1. LiVRhTl intermetallic [F-43m, #216], in the LiTaRhTl lattice: EV93 electron effective mass 0.69 electron masses
2. KMnCl3 [Pm-3m], at 4 GPa: DFT-HSE06 (remark: doubtful) electron effective mass 0.82 electron masses
3. wurtzite GaP, at 4 GPa: DFT-PBEsol (remark: doubtful) electron effective mass 0.31 electron masses; vs experiment: GaP (F-43m): electron mass = 0.25 m_e (n-type, cyclotron mass, B along [100], pulsed-field cyclotron resonance)
4. NaYO2 (sodium yttrium oxide) [R-3m, #166]: DFT-PBEsol electron effective mass 0.41 electron masses
5. Ca6N6OW2 [R-3, #148], at 9 GPa: mTASK electron effective mass 1.29 electron masses
6. InGa6N7 (indium gallium nitride) [R3m, #160], uniaxial strain ∥ [1-100]: -1%: DFT-PBEsol electron effective mass 0.13 electron masses
7. C12H14N4O6Cd [P-1]: PBEsol+D3 electron effective mass 1.87 electron masses
8. Ga4SSe3 [P6_3mc, #186], at 1.5 GPa: AK13 electron effective mass 0.64 electron masses
9. rock salt ClNa [Fm-3m, #225], (110) biaxial strain, ε = +2.25%: DFT-PBEsol electron effective mass 0.39 electron masses
10. ZnAl2Se4 [R-3m], +3% biaxial strain in the (0001) plane, other dimensions held: HSE06+D3 electron effective mass 0.18 electron masses
11. O6PdPtSe2 [P-1, #2], uniaxial strain ∥ [001]: -1%: r2SCAN+rVV10 electron effective mass 1.50 electron masses
12. CsRbCaFeH6 [P3m1]: rSCAN electron effective mass 0.61 electron masses
13. NaLa2TaO6 [P21/c]: mTASK electron effective mass 2.82 electron masses
14. cotunnite-type CaF2: DFT (LDA) electron effective mass 0.74 electron masses
15. Na2AlH5 (sodium aluminum hydride) [P4/mmm, #123], (110) biaxial strain, ε = +2.4%: EV93 electron effective mass 0.48 electron masses
16. Sr2HfPtO6 (strontium hafnium platinum oxide) [Fm-3m, #225], at 10 GPa: DFT-PBEsol (remark: doubtful) electron effective mass 0.45 electron masses
17. GeHgLi2S2Se2 [Fmm2, #42], (001) biaxial strain, ε = -1%: DFT-HSE06 electron effective mass 0.20 electron masses
18. Cu3Na3P2S8 [P1, #1]: DFT-PBEsol electron effective mass 0.30 electron masses
19. In4O8Si [C2/m, #12], at 8 GPa: mBJ electron effective mass 0.33 electron masses
20. InGa4N5 (indium gallium nitride) [Cm, #8]: DFT-PBEsol electron effective mass 0.12 electron masses
21. YbBr2 (ytterbium bromide) [P-3m1, #164]: rVV10 electron effective mass 0.27 electron masses
22. LiScPb2O6 [R3]: vdW-DF electron effective mass 0.45 electron masses
23. weberite-type La3NbO7 [Pnma, #62], (100) biaxial strain, ε = +1.2%: DFT-r2SCAN (remark: doubtful) electron effective mass 1.56 electron masses
24. HfSiGe2O8 [C2/m]: revTPSS electron effective mass 0.34 electron masses